Computed values

211 MAX phase Nb₂AlC, at 4 GPa / GGA-PBEsol / volume strain ε_V: -2.041 %
CdCN₂ (cadmium carbodiimide) in R3̄m, at 20 GPa / GGA-PBEsol / volume strain ε_V: -14.63 %
wurtzite boron monophosphide, at 2 GPa / GGA-PBEsol / volume strain ε_V: -1.143 %
rhombohedral elemental antimony, at 0.5 GPa / GGA-PBEsol / volume strain ε_V: -1.160 %
NiAs-type PtSn, at 2 GPa / GGA-PBEsol / volume strain ε_V: -1.303 %
AlB2-type yttrium diboride in P6/mmm, at 4 GPa / GGA-PBEsol / volume strain ε_V: -2.195 %
cristobalite-like boron orthophosphate, at 3 GPa / GGA-PBEsol / volume strain ε_V: -5.168 %
δ′-niobium mononitride, at 8 GPa / GGA-PBEsol / volume strain ε_V: -2.209 %